Simulation summary

PBEsol on HSE06 geometries run on rutile O2Sn, oxygen self-interstitial (O_i), charge +1, spin 1/2, about C1 symmetry, nucleus: Sn with 7 O at 1.94 to 2.34 Å, 2.28 Å from the atom with the most spin (remark: the isotropic part lacks core polarization) finished: isotropic ¹¹⁹Sn hyperfine coupling constant A_iso = 3.29 MHz, axial component b of the tin-119 hyperfine tensor (A∥ = A_iso + 2b) = 0.39 MHz